DFT results

formula & symmetry & case & experiment & theory & remark & static dielectric constant ε$_{0}$ \\
\hline
fluorite CdF2 & Fm-3m & -3% uniaxial strain along [110] & unstrained CdF2 (Fm-3m): static permittivity 8.33 (300 K, at 0.1-10 MHz) & PBEsol & - & 8 \\
wurtzite CuCl & - & - & CuCl (cubic -43m, F-43m): static permittivity 7.5 (single crystal) & PBE & doubtful & 9 \\
CsBr2F & P4/mmm & - & - & LDA & - & 36 \\
RbNaHI & P4mm, no. 99 & - & - & PBE & - & 8 \\
ordered In$_{0.5}$Al$_{0.5}$N & P3m1, no. 156 & - & - & PBE & doubtful & 11 \\
orthorhombic CaCl2 & Pnnm & - & static permittivity 10.5 (deformed rutile) & PBEsol & - & 7 \\
ordered Hf$_{0.5}$Ti$_{0.5}$O$_{2}$ & Cm, no. 8 & - & Hf0.5Ti0.5O2 (phase not stated): static permittivity 34.6 (ceramic, furnace-cooled (low) form) & PBEsol & - & 49 \\
double perovskite Sr$_{2}$MgWO$_{6}$ & I4/m, no. 87 & (001) plane strained biaxially by -3%, remaining dimensions unchanged & - & PBE & - & 18 \\